{"compound": "Cu (copper)", "space_group": "Fm3̄m", "system": "ordered alloy with Au substituting for 1 of 16 Cu atoms, Cu₁₅Au (charge state 0, space group Im-3m)", "method": "RPBE", "mean a-axis lattice parameter in terms of the host cell [Å]": 3.715}